## MoC (space group P-6m2, No. 187), solute Rh atoms, rich limits set by the pure elements or spontaneous vacancies, ignoring other compounds
r2SCAN meta-GGA results
remark: this method missed its lab check
equilibrium activation energy of diffusion by Mo vacancies, from its most stable site (Mo-rich): 8.79 eV
equilibrium activation energy of diffusion by Mo vacancies, from its most stable site (C-rich): 8.36 eV

## Mo₃Al (space group Pm-3n, No. 223), solute Na atoms, rich limits set by the pure elements or spontaneous vacancies, ignoring other compounds
RPBE on r2SCAN geometries results
remark: the same calculation in r2SCAN missed its lab check; this route is in doubt
equilibrium activation energy of diffusion by Mo vacancies, from its most stable site (Mo-rich): 5.52 eV
equilibrium activation energy of diffusion by Mo vacancies, from its most stable site (Al-rich): 5.05 eV

## MoN (space group Pnma, No. 62), solute Be atoms, rich limits set by the pure elements or spontaneous vacancies, ignoring other compounds
RPBE on r2SCAN geometries results
remark: the same calculation in r2SCAN missed its lab check; the perfect host can distort, which makes this less sure; this route is in doubt
equilibrium activation energy of diffusion by Mo vacancies, from its most stable site (Mo-rich): 2.39 eV
equilibrium activation energy of diffusion by Mo vacancies, from its most stable site (N-rich): 1.95 eV